Simulation summary

Sr2Pd4In5 [Fmmm]; DFT-r2SCAN; computed bandgap: 0.00 eV